{"formula": "CsRb2MnO4", "sg": "I-42m", "case": "at a pressure of 1.5 GPa", "xc": "LDA", "largest atomic spin magnetic moment [μB]": 1.526}